Calculated properties

* NbTaAsP (Pmm2), 1 + 1 superlattice: PBE mean distance from Ta to its 6 nearest neighbours 2.588 Å
* NbTaSc$_{2}$O$_{8}$ (Cmmm), 1 + 1 superlattice: PBE mean distance from Ta to its 6 nearest neighbours 2.011 Å